* Pt2ZnGa2Ge (Pnma): r2SCAN, for the best-conducting or the mean polarisation (remark: above a zero of ε1 at 2.89 eV that is too damped to count) energy of the first plasmon for the polarisation of highest conductivity or averaged over polarisations 15.12 eV